formula; symmetry; system; method; electron-phonon coupling λ
Sr-Mg-Ga compound Sr3Mg7Ga4; C2/m, monoclinic; -; linear response in r2SCAN; 0.39
Sc8GaS4; I4/m; -; linear response in r2SCAN; 0.24
Ba-Sr-Ag compound BaSr2Ag4; Immm, orthorhombic; -; linear response in r2SCAN; 0.22
tantalum nitride Ta4N5; I4/m, tetragonal; -; linear response in r2SCAN; 1.46
Pt2CdZn; P4/mmm; -; linear response in r2SCAN; 0.15
zinc zirconium nitride ZnZr6N4; Cmcm, orthorhombic; -; linear response in r2SCAN; 0.43
lanthanum zirconium oxide La3ZrO; Pm-3m, cubic; -; linear response in r2SCAN; 0.70
La-Rh compound La7Rh5; C2/m, monoclinic; -; linear response in PBEsol; 0.50
GeS3Sc4; Cmmm, orthorhombic; spin-orbit: if heavy; linear response in r2SCAN; 0.35
yttrium zirconium nitride Y2Zr2N3; C2/m, monoclinic; -; linear response in r2SCAN; 0.39
barium aluminum germanide Ba3Al2Ge3; P-62m, hexagonal; spin-orbit: if heavy; linear response in r2SCAN; 0.371
Ca-Mg compound CaMg8; I4/mmm, tetragonal; -; linear response in r2SCAN; 0.28
Sm2Dy3Ga4; P21/c; -; linear response in r2SCAN; 0.52
Nb2Ge; I4/mcm; spin-orbit: if heavy; linear response in r2SCAN; 0.72
titanium aluminum boride Ti2AlB2; Cmmm, orthorhombic; -; linear response in r2SCAN; 0.24
technetium silicide Tc2Si; I4/mmm, tetragonal; -; linear response in r2SCAN; 0.44
strontium zinc silicide Sr2ZnSi3; Fmmm, orthorhombic; -; linear response in r2SCAN; 0.86
AlCTi2 MAX phase; P6_3/mmc, hexagonal; -; linear response in r2SCAN; 0.16
Ba-In compound BaIn2; Imma, orthorhombic; spin-orbit: if heavy; linear response in r2SCAN; 0.18
scandium rhodium silicide ScRhSi2; Pnma, orthorhombic; -; linear response in r2SCAN; 0.22
AsS4Y5; I4/m, tetragonal; -; linear response in PBEsol; 0.47
yttrium nickel gallium germanide Y2NiGaGe5; Amm2, orthorhombic; -; linear response in r2SCAN; 0.61
Pr-Pt-Al compound PrPtAl; P-62m, hexagonal; -; linear response in PBEsol; 0.48
yttrium aluminum nitride Y6Al2N; Fm-3m, cubic; -; linear response in PBEsol; 0.394